Computed values

Q: What does transition-state theory on ωB97M-V//r2SCAN+rVV10 give for the reaction O-H* + Hf(NMe2)4 → O-Hf(NMe2)3* + HNMe2 (Hf(NMe2)4 = tetrakis(dimethylamido)hafnium) at a full inhibitor layer of trimethoxy(phenyl)silane (bound by SiPh(OMe)3 + H* → SiC8H11O2* + CH4O; 2.5 per nm²) on amorphous HfO2 with 6.7 OH per 100 Å² of surface (in-plane cell area 1.19 nm², pressure of the gas 10 Pa) (remark: not checked against measurements; from a constrained structure, not a true saddle; one patch of a glass that a learned potential made; the final products' energy is unknown; with estimated vibrations)?
A: The log10 of the site-normalized net reaction rate in s⁻¹ at 150 °C, with competing channels neglected is -46.2, the log10 of the site-normalized net reaction rate in s⁻¹ at 250 °C, with competing channels neglected is -38.4 and the log10 of the site-normalized net reaction rate in s⁻¹ at 350 °C, with competing channels neglected is -33.1.

Q: What does PBEsol ΔSCF on r2SCAN+rVV10 geometries give for a Mo atom (bonded to O and 4 Cl) of gaseous tetrachlorooxomolybdenum (MoOCl4) (isolated molecule) (remark: its lab check passed, but lacked some of these elements; its calibration, in a metal, may not carry over; functionals disagree widely; less sure for a transition metal in a compound)?
A: The Mo 3d5/2 binding energy (referenced to the vacuum level, calibrated to one measured line) is 239.53 eV.

Q: What does r2SCAN+rVV10 give for a free-standing (110) film of 5 cation layers cut from zinc blende (F-43m) GaN (hkl relative to a 4.5 Å × 4.5 Å × 4.5 Å cell, unpassivated) (remark: not checked against measurements)?
A: The effective coordination number (ECoN) of cation layer 1, counted from the surface (average of the two surfaces) is 2.9, the effective coordination number (ECoN) of cation layer 2, counted from the surface (average of the two surfaces) is 4.0 and the effective coordination number (ECoN) of cation layer 3, counted from the surface (average of the two surfaces) is 4.0.

Q: What does ωB97M-V//ωB97X-D3(BJ) give for the gas-phase dissociative ionization e⁻ + Ru(chd)(CO)2 → Ru(CO)2 + chd⁺ + 2 e⁻ (chd: 1,3-cyclohexadiene) (remark: not checked against measurements)?
A: The thermochemical threshold at 0 K is 10.62 eV.

Q: What does HSE06 give for an O vacancy near the interface of m-HfO2(001) on a-SiO2 (d = 5.9 Å from interface 1 into the monoclinic HfO2 layer, site with 3 Hf nearest neighbours) (remark: one site in one model; this method missed its lab check)?
A: The effective electron correlation energy, U_eff, of the defect in charge state +1 is 0.48 eV, the effective electron correlation energy, U_eff, of the defect in charge state 0 is 1.38 eV and the effective electron correlation energy, U_eff, of the defect in charge state -1 is 0.14 eV.

Task: estimate the rev-vdW-DF2//r2SCAN+rVV10 result for the reaction Hf(NO3)4 → HfN4O12* (with its ring open) at a full inhibitor layer of acetic acid (bound by AcOH → C2H3O2* + ½ H2; 7.4 per nm²) on bare W(110) surface (1.48 nm² of surface per supercell) (remark: not checked against measurements; its electronic state is in doubt; other bonds change too; the inhibitors move aside, over an unknown barrier).
Answer: E(adsorbed products) − E(separated reactants) -2.08 eV

Task: estimate the harmonic transition-state theory on r2SCAN+rVV10//rev-vdW-DF2 result for the reaction CoH(PF3)3* → Co(PF3)3* + H* on Co/Si-terminated CoSi(100) (remark: the same calculation in rev-vdW-DF2 missed its lab check on barriers; the energy of spin polarization is rev-vdW-DF2's; the slab's lower magnetic state isn't used).
Answer: log10 of the forward rate constant in s⁻¹ at 200 °C 10.1, log10 of the forward rate constant in s⁻¹ at 300 °C 10.7 and log10 of the forward rate constant in s⁻¹ at 400 °C 11.0

Q: What does rev-vdW-DF2 give for the elementary step RuF2* + H* → RuF* + HF* on Ru(0001) (remark: a lower path, on which other bonds change too, may exist)?
A: The TS Ru···F distance (bond cleavage) is 2.21 Å, the dTS(F-H), forming bond is 1.33 Å, the magnitude of the TS imaginary frequency with the slab atoms held fixed is 1123 cm⁻¹, the net charge on the adsorbate at the saddle point (Bader partitioning) is -0.37 e and the zero-point energy correction to the forward activation energy is -0.10 eV.